Compound  Symmetry  Functional  Result
ordered Cu3Sn0.5Ge0.5  Pmm2, #25  r2SCAN meta-GGA  unscreened plasma energy of free electrons 6.90 eV; least unscreened plasma energy over polarisations 6.48 eV; lowest plasmon 15.59 eV; sunlight absorbed by an opaque piece 31 %; daylight through a 10 nm film 22 %; width of hyperbolic range 0.00 eV
Ba3Sr6Zn  P-3m1  r2SCAN meta-GGA  log moment slope with log volume 0.16; hydrostatic bulk modulus 11.2 GPa
IrF6  Pnma  r2SCAN+rVV10 shifted to the HSE06 gap  refractive index at long wavelengths 1.86; electronic permittivity 3.47; refractive index at 589 nm 1.95; birefringence at long wavelengths 0.005; birefringence at 589 nm 0.012; Abbe number 11
Ba5Pt2Sn  I4/mcm, #140  r2SCAN meta-GGA  nearest neighbours (Pt–Pt) 2.91 Å; nearest neighbours (Ba–Pt) 3.32 Å; nearest neighbours (Ba–Sn) 3.68 Å